First-principles data

When perovskite CaTiO3 with 7 Ti replaced by Sn in a supercell of 8 formula units (one quasi-random cell, stress-free, space group P-1, pseudocubic axes a ≤ b ≤ c) is calculated with PBEsol on r2SCAN+rVV10 geometries (remark: not checked against measurements), the average Born effective charge of Ti along the a axis is 5.74 e, the mean titanium dynamical effective charge along the b axis is 5.83 e, the average Born effective charge of Ti along the c axis is 5.69 e, the average Born effective charge of O along the a axis is -2.29 e, the mean oxygen dynamical effective charge along the b axis is -2.33 e and the average Born effective charge of O along the c axis is -2.32 e.
When rutile TiO2 ((001) film clamped to the lattice of WO2, space group I-4, the ideal rutile cell's axes a ≤ b) is calculated with PBEsol on r2SCAN+rVV10 geometries (remark: not checked against measurements), the average Born effective charge of Ti along the a axis is 4.80 e, the mean titanium dynamical effective charge along the b axis is 4.80 e, the average Born effective charge of Ti along the c axis is 7.19 e, the average Born effective charge of O along the a axis is -2.40 e, the mean oxygen dynamical effective charge along the b axis is -2.40 e and the average Born effective charge of O along the c axis is -3.60 e.
We ran PBEsol on r2SCAN+rVV10 geometries on rutile TiO2 with 2 Ti replaced by Y and 1 oxygen vacancy in a supercell of 8 formula units (lowest arrangement found, (110) film clamped to the lattice of SnO2, space group Imm2, the ideal rutile cell's axes a ≤ b) (remark: not checked against measurements; for one orientation of the dopants) and found that its average Born effective charge of Ti along the a axis is 5.17 e, its mean titanium dynamical effective charge along the b axis is 5.17 e, its average Born effective charge of Ti along the c axis is 5.91 e, its average Born effective charge of Y along the a axis is 4.10 e, its mean yttrium dynamical effective charge along the b axis is 4.10 e and its average Born effective charge of Y along the c axis is 4.69 e.
We ran PBEsol on r2SCAN+rVV10 geometries on perovskite SrTiO3 with 1 Sr replaced by Ba in a supercell of 4 formula units ((001) film clamped to the lattice of SrVO3, space group Cmm2, pseudocubic axes a ≤ b) (remark: not checked against measurements; for one orientation of the dopants) and found that its average Born effective charge of Ti along the a axis is 7.18 e, its mean titanium dynamical effective charge along the b axis is 7.07 e, its average Born effective charge of Ti along the c axis is 5.41 e, its average Born effective charge of O along the a axis is -3.26 e, its mean oxygen dynamical effective charge along the b axis is -3.22 e and its average Born effective charge of O along the c axis is -2.71 e.
We ran PBEsol on r2SCAN+rVV10 geometries on rutile-structured TiO2 with Ti-site Si substitution (4 in 8 f.u.) (one quasi-random cell, stress-free, space group Cm, the ideal rutile cell's axes a ≤ b) (remark: not checked against measurements) and found that its average Born effective charge of Ti along the a axis is 5.23 e, its mean titanium dynamical effective charge along the b axis is 5.23 e, its average Born effective charge of Ti along the c axis is 6.58 e, its average Born effective charge of Si along the a axis is 4.40 e, its mean silicon dynamical effective charge along the b axis is 4.40 e and its average Born effective charge of Si along the c axis is 4.65 e.
When anatase TiO2 co-doped with 1 La and 1 Ta on Ti sites per 8 formula units (lowest arrangement found, stress-free, space group P1, the ideal anatase cell's axes a ≤ b) is calculated with PBEsol on r2SCAN+rVV10 geometries (remark: not checked against measurements), the average Born effective charge of Ti along the a axis is 6.06 e, the mean titanium dynamical effective charge along the b axis is 6.10 e, the average Born effective charge of Ti along the c axis is 5.18 e, the average Born effective charge of La along the a axis is 3.86 e, the mean lanthanum dynamical effective charge along the b axis is 4.40 e and the average Born effective charge of La along the c axis is 4.86 e.
We ran PBEsol on r2SCAN+rVV10 geometries on the rutile phase of TiO2 ((100) film at -3% biaxial strain, space group Pnnm, the ideal rutile cell's axes) (remark: not checked against measurements) and found that its average Born effective charge of Ti along the a axis is 6.39 e, its mean titanium dynamical effective charge along the b axis is 5.80 e, its average Born effective charge of Ti along the c axis is 7.63 e, its average Born effective charge of O along the a axis is -3.20 e, its mean oxygen dynamical effective charge along the b axis is -2.90 e and its average Born effective charge of O along the c axis is -3.82 e.
We ran PBEsol on r2SCAN+rVV10 geometries on anatase TiO2 co-doped with 1 Ca on Ti and 2 F on O sites per 16 formula units (lowest arrangement found, stress-free, space group P-4m2, the ideal anatase cell's axes a ≤ b) (remark: not checked against measurements) and found that its average Born effective charge of Ti along the a axis is 6.31 e, its mean titanium dynamical effective charge along the b axis is 6.31 e, its average Born effective charge of Ti along the c axis is 5.61 e, its average Born effective charge of Ca along the a axis is 2.43 e, its mean calcium dynamical effective charge along the b axis is 2.43 e and its average Born effective charge of Ca along the c axis is 2.69 e.
We ran PBEsol on r2SCAN+rVV10 geometries on anatase TiO2 co-doped with 1 Ga and 1 P on Ti sites per 8 formula units (lowest arrangement found, stress-free, space group P1, the ideal anatase cell's axes a ≤ b) (remark: not checked against measurements) and found that its average Born effective charge of Ti along the a axis is 6.66 e, its mean titanium dynamical effective charge along the b axis is 5.99 e, its average Born effective charge of Ti along the c axis is 4.55 e, its average Born effective charge of Ga along the a axis is 2.96 e, its mean gallium dynamical effective charge along the b axis is 2.83 e and its average Born effective charge of Ga along the c axis is 4.23 e.
When rutile TiO2 with 1 Hf for Ti in 8 formula units ((001) film at 0% biaxial strain, space group C2/m, the ideal rutile cell's axes a ≤ b) is calculated with PBEsol on r2SCAN+rVV10 geometries (remark: not checked against measurements), the average Born effective charge of Ti along the a axis is 6.01 e, the mean titanium dynamical effective charge along the b axis is 6.01 e, the average Born effective charge of Ti along the c axis is 7.38 e, the average Born effective charge of Hf along the a axis is 5.88 e, the mean hafnium dynamical effective charge along the b axis is 5.88 e and the average Born effective charge of Hf along the c axis is 7.04 e.
We ran PBEsol on r2SCAN+rVV10 geometries on anatase TiO2 with 2 Ga for Ti and 1 W for Ti in 16 formula units (lowest arrangement found, stress-free, space group P-4m2, the ideal anatase cell's axes a ≤ b) (remark: not checked against measurements) and found that its average Born effective charge of Ti along the a axis is 6.39 e, its mean titanium dynamical effective charge along the b axis is 6.39 e, its average Born effective charge of Ti along the c axis is 5.47 e, its average Born effective charge of Ga along the a axis is 4.08 e, its mean gallium dynamical effective charge along the b axis is 4.08 e and its average Born effective charge of Ga along the c axis is 3.87 e.
We ran PBEsol on r2SCAN+rVV10 geometries on anatase TiO2:Al,Li (1 Al replacing Ti, 1 interstitial Li, 8-formula-unit cell) (lowest arrangement found, stress-free, space group P222, the ideal anatase cell's axes a ≤ b) (remark: not checked against measurements) and found that its average Born effective charge of Ti along the a axis is 6.35 e, its mean titanium dynamical effective charge along the b axis is 6.35 e, its average Born effective charge of Ti along the c axis is 5.48 e, its average Born effective charge of Al along the a axis is 3.57 e, its mean aluminum dynamical effective charge along the b axis is 3.57 e and its average Born effective charge of Al along the c axis is 3.58 e.
We ran PBEsol on r2SCAN+rVV10 geometries on anatase TiO2 with 2 Gd for Ti and 1 O vacancy in 12 formula units (lowest arrangement found, stress-free, space group P1, the ideal anatase cell's axes a ≤ b) (remark: not checked against measurements; the anatase cell is partly reconstructed) and found that its average Born effective charge of Ti along the a axis is 5.59 e, its mean titanium dynamical effective charge along the b axis is 5.23 e, its average Born effective charge of Ti along the c axis is 5.59 e, its average Born effective charge of Gd along the a axis is 4.15 e, its mean gadolinium dynamical effective charge along the b axis is 3.98 e and its average Born effective charge of Gd along the c axis is 4.22 e.
We ran PBEsol on r2SCAN+rVV10 geometries on perovskite SrTiO3 with 4 Sr replaced by Ba in a supercell of 8 formula units (one quasi-random cell, (001) film at -1% biaxial strain, space group P42mc, pseudocubic axes a ≤ b) (remark: not checked against measurements; for one orientation of the dopants) and found that its average Born effective charge of Ti along the a axis is 7.13 e, its mean titanium dynamical effective charge along the b axis is 7.13 e, its average Born effective charge of Ti along the c axis is 5.95 e, its average Born effective charge of O along the a axis is -3.26 e, its mean oxygen dynamical effective charge along the b axis is -3.26 e and its average Born effective charge of O along the c axis is -2.89 e.
We ran PBEsol on r2SCAN+rVV10 geometries on rutile TiO2 with 2 Ti replaced by Nd and 1 oxygen vacancy in a supercell of 16 formula units (lowest arrangement found, stress-free, space group P1, the ideal rutile cell's axes a ≤ b) (remark: not checked against measurements; the rutile cell is partly reconstructed; the rutile cell can't hold a distortion that may lower it) and found that its average Born effective charge of Ti along the a axis is 5.47 e, its mean titanium dynamical effective charge along the b axis is 5.56 e, its average Born effective charge of Ti along the c axis is 6.50 e, its average Born effective charge of Nd along the a axis is 4.04 e, its mean neodymium dynamical effective charge along the b axis is 4.14 e and its average Born effective charge of Nd along the c axis is 4.84 e.
We ran PBEsol on r2SCAN+rVV10 geometries on the rutile phase of TiO2 ((110) film strained 50% of the way to the lattice of MoO2, space group Imma, the ideal rutile cell's axes a ≤ b) (remark: not checked against measurements) and found that its average Born effective charge of Ti along the a axis is 5.80 e, its mean titanium dynamical effective charge along the b axis is 5.80 e, its average Born effective charge of Ti along the c axis is 7.53 e, its average Born effective charge of O along the a axis is -2.90 e, its mean oxygen dynamical effective charge along the b axis is -2.90 e and its average Born effective charge of O along the c axis is -3.77 e.
When perovskite CaTiO3 with 1 Y for Ca and 1 Al for Ti in 8 formula units (one quasi-random cell, stress-free, space group P1, pseudocubic axes a ≤ b ≤ c) is calculated with PBEsol on r2SCAN+rVV10 geometries (remark: not checked against measurements), the average Born effective charge of Ti along the a axis is 6.65 e, the mean titanium dynamical effective charge along the b axis is 6.65 e, the average Born effective charge of Ti along the c axis is 6.46 e, the average Born effective charge of Al along the a axis is 3.87 e, the mean aluminum dynamical effective charge along the b axis is 3.83 e and the average Born effective charge of Al along the c axis is 3.94 e.
When a rutile-type TiO2–ZrO2 superlattice with (100) interfaces (3 and 3 cation planes in turn, stress-free, space group P2, the ideal rutile cell's axes) is calculated with PBEsol on r2SCAN+rVV10 geometries (remark: not checked against measurements), the average Born effective charge of Ti along the a axis is 5.16 e, the mean titanium dynamical effective charge along the b axis is 6.09 e, the average Born effective charge of Ti along the c axis is 6.02 e, the average Born effective charge of Zr along the a axis is 6.38 e, the mean zirconium dynamical effective charge along the b axis is 5.57 e and the average Born effective charge of Zr along the c axis is 6.48 e.
We ran PBEsol on r2SCAN+rVV10 geometries on a rutile-type TiO2–HfO2 superlattice with (101) interfaces (2 and 1 cation planes in turn, stress-free, space group P21/c, the ideal rutile cell's axes) (remark: not checked against measurements; the rutile cell can't hold a distortion that may lower it) and found that its average Born effective charge of Ti along the a axis is 6.00 e, its mean titanium dynamical effective charge along the b axis is 6.22 e, its average Born effective charge of Ti along the c axis is 6.79 e, its average Born effective charge of Hf along the a axis is 5.44 e, its mean hafnium dynamical effective charge along the b axis is 5.47 e and its average Born effective charge of Hf along the c axis is 7.48 e.
When anatase-phase TiO2 with 2 B substituted for Ti and 1 O atom removed in a cell of 8 formula units (lowest arrangement found, stress-free, space group P1, the ideal anatase cell's axes a ≤ b) is calculated with PBEsol on r2SCAN+rVV10 geometries (remark: not checked against measurements; the anatase cell is probably only metastable), the average Born effective charge of Ti along the a axis is 6.32 e, the mean titanium dynamical effective charge along the b axis is 6.13 e, the average Born effective charge of Ti along the c axis is 4.29 e, the average Born effective charge of B along the a axis is 2.14 e, the mean boron dynamical effective charge along the b axis is 2.28 e and the average Born effective charge of B along the c axis is 3.56 e.